First-principles data

BaPtSi (P213) by r²SCAN → temperature coefficient of resistivity at 300 K 0.37 % per K, volume resistivity at 77 K 4.7 uOhm cm, 8 nm wire resistivity at 300 K along the best of three axes 74 uOhm cm, current-weighted MFP at 300 K 14 nm, transport relaxation time τ_tr (Drude model, 300 K) 26 fs, κ_el at 300 K from the Wiedemann–Franz relation 24 W/mK